Computed values

orthorhombic SiSe2 (Ibam) by r2SCAN+rVV10 => electron effective mass m* 0.69 m_0
LuAgMgCl6 (P312) by r2SCAN+rVV10 => electron effective mass m* 0.50 m_0
Bi4I3Br (Cmc21) by r2SCAN+rVV10 => electron effective mass m* 0.28 m_0
AgCdScI6 (P1) by r2SCAN+rVV10 => electron effective mass m* 1.89 m_0
tolovkite (IrSbS) (P213) by r2SCAN+rVV10 => electron effective mass m* 1.60 m_0
Cd3SbI3 (Pm) by r2SCAN+rVV10 => electron effective mass m* 0.20 m_0
CsAuO2 (Cmcm) by r²SCAN => electron effective mass m* 2.09 m_0
orthorhombic LiMgN by r²SCAN => electron effective mass m* 0.39 m_0
Ca2Nb2O7 (Fd-3m) by r²SCAN => electron effective mass m* 0.79 m_0
NbNS (Pmmn) by r2SCAN+D4 => electron effective mass m* 0.46 m_0
CuTe2Br (P21/c) by r²SCAN => electron effective mass m* 1.01 m_0
LiBaSb (P63/mmc) by r2SCAN+rVV10 => electron effective mass m* 0.40 m_0
LiBeAs (Pnma) by r²SCAN => electron effective mass m* 0.50 m_0
hexagonal LiZnSb (P63mc) by r²SCAN => electron effective mass m* 0.29 m_0
phenacite-type Ge3N4 by r²SCAN => electron effective mass m* 0.27 m_0
Na2GeSeCl2 (Pmn21) by r2SCAN+rVV10 => electron effective mass m* 0.26 m_0